Task: estimate the DFT-LDA result for Ge substituting for P in TiP2O6F2 in P-3 (1 in 6) (remark: doubtful).
Answer: total magnetization of the cell 0.393 Bohr magnetons and maximum local spin moment 0.024 Bohr magnetons

Q: What does r²SCAN give for a substitutional Ni impurity at the In site (site 1 of 3) in rhombohedral In7Te10 in #155 (1 out of 14) (remark: doubtful: the moment doesn't fit the electron count, so bands are partly filled on this k-mesh)?
A: The total magnetization of the cell is 1.5 Bohr magnetons and the maximum local spin moment is 0.883 Bohr magnetons.

Q: What does r²SCAN give for the neutral Mn vacancy in rhombohedral Mn3S2Sn2 in #166 (simulation box of 28 atoms) (remark: doubtful: the moment doesn't fit the electron count, so bands are partly filled on this k-mesh)?
A: The total magnetization of the cell is 25.19 Bohr magnetons and the maximum local spin moment is 2.635 Bohr magnetons.

Q: What does GGA-PBEsol give for Cu substituting for Mg in Mg3Al2Se6 in R3 (1 in 9)?
A: The total magnetization of the cell is 1 Bohr magnetons and the maximum local spin moment is 0.243 Bohr magnetons.

Q: What does HSE give for Ti substituting for Bi in BiCrS3 in P-1 (1 in 6)?
A: The total magnetization of the cell is 19 Bohr magnetons and the maximum local spin moment is 3.177 Bohr magnetons.

Q: What does TM give for a substitutional vanadium impurity at the Pb site in tetragonal PbSe2 (lead diselenide) in #140 (dopant: V, 6.25%) (remark: doubtful: the moment doesn't fit the electron count, so bands are partly filled on this k-mesh)?
A: The total magnetization of the cell is 2 Bohr magnetons and the maximum local spin moment is 1.847 Bohr magnetons.

Q: What does r²SCAN give for a substitutional Co impurity at the Si site in orthorhombic Cu2S3Si in #36 (dopant: Co, 25%) (remark: doubtful: the moment doesn't fit the electron count, so bands are partly filled on this k-mesh)?
A: The total magnetization of the cell is 1.81 Bohr magnetons and the maximum local spin moment is 2.025 Bohr magnetons.

Task: estimate the r2SCAN+rVV10 result for Ni substituting for Cu in BaCu2O2 in I41/amd (1 in 12).
Answer: total magnetization of the cell 1 Bohr magnetons and maximum local spin moment 0.880 Bohr magnetons

Q: What does HSE give for a substitutional As impurity at the Te site (5-fold site) in monoclinic Fr2Te3 in #9 (1 out of 18)?
A: The total magnetization of the cell is 1 Bohr magnetons and the maximum local spin moment is 0.272 Bohr magnetons.

Task: estimate the rVV10 result for a substitutional As impurity at the Te site in rhombohedral MgTe (magnesium telluride) in #166 (1 out of 14).
Answer: total magnetization of the cell 0.926 Bohr magnetons and maximum local spin moment 0.264 Bohr magnetons

Task: estimate the PBEsol+SOC result for a substitutional Pt impurity at the Ta site in orthorhombic Ta2O5 (ditantalum pentoxide) in #59 (dopant: Pt, 25%) (remark: doubtful).
Answer: total magnetization of the cell 0.139 Bohr magnetons, maximum local spin moment 0.065 Bohr magnetons and max. abs. orbital moment on a single atom 0.012 Bohr magnetons

Q: What does GGA-PBEsol give for a substitutional Te impurity at the Cl site (site 2 of 3) in monoclinic AgCl5Na4 in #12 (1 out of 15)?
A: The total magnetization of the cell is 1 Bohr magnetons and the maximum local spin moment is 0.411 Bohr magnetons.